{"compound": "Ga₄Ba₃Ge₂", "space_group": "No. 12", "system": "+0.75% biaxial strain parallel to (001)", "method": "r2SCAN", "theoretical band gap [eV]": 0.00}